Simulation summary

1. SrCu2O3 (space group Pmmn), (100) surface, 8.0 Å film: DFT-PBE conduction band minimum below the vacuum level 4.21 eV
2. HfZrO4 (space group Pc), (010) surface, 15.1 Å film: HSE06@PBE conduction band minimum below the vacuum level 2.92 eV
3. trigonal AlAsIn₂Sb₂ (112̄0) (space group P3m1), 8.9 Å slab: PBE+D3 conduction band minimum below the vacuum level 3.89 eV
4. monoclinic Bi₂O₄Sr (space group C2/m), 2D slab, 1L nanosheet: PBE+D3(BJ) conduction band minimum below the vacuum level 1.67 eV
5. WMoTe4 (space group Cm), sheet, 2 layers: HSE06@PBE (remark: doubtful) conduction band minimum below the vacuum level 3.43 eV
6. monoclinic Cd₂O₈Sn₃ (100) (space group C2/m), 10.6 Å slab: PBE0@PBE conduction band minimum below the vacuum level 3.96 eV
7. rhombohedral Sb₂SeTe₂ (space group R3m), 2D slab, 1L nanosheet: PBE+D3(BJ) (remark: doubtful) conduction band minimum below the vacuum level 4.56 eV
8. theta-aluminium oxide (100) (space group C2/m), 5.8 Å slab: BLYP conduction band minimum below the vacuum level 2.46 eV [measured: Al2O3 (amorphous): electron affinity 3 eV]
9. Sb2S3 (space group R-3m), sheet, 1 layer: PBE+D3(BJ) conduction band minimum below the vacuum level 5.07 eV
10. cubic dipotassium hexachloropalladate (111) (space group Fm3̄m), 23.0 Å slab: DFT-PBE conduction band minimum below the vacuum level 5.63 eV
11. tetragonal AlAs₃Ga₄P₂ (100) (space group I4̄m2), 5.9 Å slab: DFT-r2SCAN conduction band minimum below the vacuum level 4.89 eV
12. WMoS4, sheet: DFT-PBE conduction band minimum below the vacuum level 5.67 eV